W in Im$\bar{3}$m, S interstitial defect, ground-state configuration, S adjacent to 6 W by r²SCAN (remark: rough, from a coarse k-mesh) -> trace of the relaxation volume tensor 18.3 Å3
free-standing monolayer MoSSe (Janus 2H) by dielectric-dependent range-separated hybrid r²SCAN (remark: such values missed their lab check) -> absolute VBM energy (vacuum level = 0) -6.33 eV
amorphous ternary oxide containing gallium and zinc in a mole ratio of 5 to 1, Ga atom (bonded to 5 O; 2.56 Å from the defect) at interstitial H (charge +1; as a hydroxyl; nearest metals Ga at 2.5 Å, Ga at 2.5 Å, Zn at 2.5 Å, Zn at 2.5 Å and Ga at 2.6 Å) by LAK on r²SCAN geometries (remark: such values missed their lab check; a learned potential made the glass; includes a lasting rearrangement of the glass) -> quadrupole interaction constant C_Q of the ⁷¹Ga nucleus -17.9 MHz
Pca2₁ HfO$_2$ with 6.25% Ce on the cation sites, (111) film, +3% epitaxial strain, one Hf$_{30}$Ce$_2$O$_{64}$ SQS supercell by HSE06 on r²SCAN+rVV10 geometries (remark: not checked against measurements) -> calculated E$_g$ (counting any defect levels) 3.89 eV
O interstitial in amorphous In-Ga-Zn-O (In:Ga:Zn = 1:1:2), at a site where it rests at charge 0 as a peroxide ion, with O bonded to Ga at 1.89 Å, Ga at 1.97 Å, and O bonded to Zn at 2.10 Å, In at 2.14 Å, Fermi level at the conduction band minimum, against ½O2 by DD-PBE0 (remark: a learned potential made the glass; not checked against measurements, and a related check on crystals missed; a single hole may be bound too weakly; one site in one model) -> charged-state formation energy (q = -1) -0.10 eV
bare (111) face of platinum, inhibitor layer of aniline (bound by aniline → aniline*), lateral cell area: 1.67 nm² by r²SCAN+rVV10 (remark: this method missed its lab check on layers' densities and losses) -> number of molecules per unit area at saturation (until sites run out or further molecules gain over 1.0 eV less than the first) 1.8 molecules per nm²
HfO$_2$ in the centrosymmetric, antipolar orthorhombic Pbca structure, +2% biaxial strain relative to the polar phase's (101) plane, lowest-energy orientation for this phase by r²SCAN+rVV10 (remark: not checked against measurements) -> shortest pseudocubic lattice parameter 5.025 Å, intermediate pseudocubic lattice parameter 5.119 Å, longest pseudocubic lattice parameter 5.252 Å
the second transition state in the aqueous cleavage of the Si-O bond of Si(OCH3)2(CH=CH2)-OCH3 by OH⁻, 3 further explicit waters, etchant at 1 mol/L, associative path; at this point: Si-O breaks and H transfer by ωB97M-V/SMD//B3LYP-D4 -> Wiberg index of the scissile Si–O bond to the leaving group 0.19, IAO charge on the central Si atom 1.76 e, IAO charge q(O) of the leaving atom -0.72 e
amorphous SiO2 with 4.1 OH per nm², reaction O-H* + Ru(EtCp)2 → O-Ru(EtCp)* + EtCpH (Ru(EtCp)2 = bis(ethylcyclopentadienyl)ruthenium) at a full inhibitor layer of (diethylamino)trimethylsilane (bound by SiMe3(NEt2) + H* → SiC3H9* + C4H11N; 2.8 per nm²), less one molecule per cell,, 1.45 nm² cell, gas at 10 Pa by transition-state theory on r²SCAN+rVV10 (remark: not checked against measurements; one patch of a glass that a learned potential made; the slab has a lower form; with estimated vibrations) -> lg(r$_{net}$ / s⁻¹) per site, competing pathways excluded, T = 150 °C -22.5, lg(r$_{net}$ / s⁻¹) per site, competing pathways excluded, T = 250 °C -18.8, lg(r$_{net}$ / s⁻¹) per site, competing pathways excluded, T = 350 °C -16.2
gaseous Ni(OAc)2, name: bis(acetato)nickel by ωB97X-D3(BJ) (remark: a ground state's spin is unsure) -> Hirshfeld charge on Ni 0.50 e, Hirshfeld charge on each acetato ligand -0.25 e, Ni Hirshfeld spin population 1.72, Hirshfeld spin population on each acetato ligand 0.14
amorphous Si2N2O, reaction Si-N + HF → Si-F + H-N of one molecule with one Si-N bond, at one 1.75 Å bond picked as typical, with the attacked Si bonded to 1 O and 3 N, and the leaving N to 3 Si at angles of 87° and 134° to the bond by r²SCAN+rVV10 (remark: a learned potential made the glass; other bonds change too; the highest of 3 saddles) -> zero-point correction to E$_{TS}$, with the free gas and the empty glass as reference -0.01 eV
amorphous InGaZnO$_4$ with a low mass density of 5.53 g cm⁻³, In atom (neighbours O at 2.07, 2.11, 2.13, 2.15 and 2.23 Å; nearest metal Ga at 3.20 Å; 2.54 Å from the defect) at an O vacancy (charge +1; the missing O was bonded to 3 In and 1 Ga; nearest metals Ga at 1.8 Å, In at 2.3 Å, In at 2.5 Å, In at 2.7 Å and Ga at 3.3 Å) by HSE06 on r²SCAN geometries (remark: not checked against measurements; a learned potential made the glass; this method's Ga and In couplings were 30 to 70% too small in two measured radicals; the isotropic part lacks core polarization; this form is never the stable one in HSE06) -> ¹¹⁵In isotropic hyperfine coupling constant 47.1 MHz, principal value of A(¹¹⁵In) with the smallest magnitude 44.3 MHz, intermediate-magnitude principal value of the ¹¹⁵In hyperfine tensor 44.5 MHz, largest-magnitude principal value of the ¹¹⁵In hyperfine tensor 52.4 MHz
Pca2_1 ZrO$_2$:Ta with 12.5% Ta and 3.12% charge-compensating vacancies, both on the cation sublattice, stress-free, Zr$_{27}$Ta$_4$O$_{64}$ SQS supercell, one configuration by LDA -> average clamped static dielectric constant 25.8, static dielectric constant along the long a axis at fixed strain 22.2, constant-strain static dielectric constant, b-axis component 27.8, clamped static relative permittivity along the polar axis c 27.4
Langmuir–Hinshelwood step cyclo[C(C(CH)(CH$_3$))CHCHC(CH$_2$)CHCH](a) + O(a) → cyclo[C(C(C)(CH$_3$))CHCHC(CH$_2$)CHCH](a) + OH(a) over Ru(0001) by r²SCAN+rVV10//rev-vdW-DF2 (remark: the same calculation in rev-vdW-DF2 missed its lab check) -> activation energy E$_a$ (reference: reactants adsorbed separately) 1.53 eV
zinc-blende AlP, O at the P position by HSE06 (remark: this method missed its lab check) -> maximum stable charge state, q$_{max}$ 1 e, minimum stable charge q$_{min}$ -1 e
the aqueous equilibrium [Fe(H2O)6]³⁺ + C2F3O2⁻ ⇌ [Fe(C2F3O2)(H2O)5]²⁺ + H2O, ligand, in any protonation state: trifluoroacetate by r²SCAN-D4/SMD//B3LYP-D4 with no outer waters (remark: the same calculation in ωB97M-V/SMD missed its lab check; the method's mean absolute error on like measurements is 8.8 log units) -> log₁₀ K$_{bind}$ (25 °C) 8.5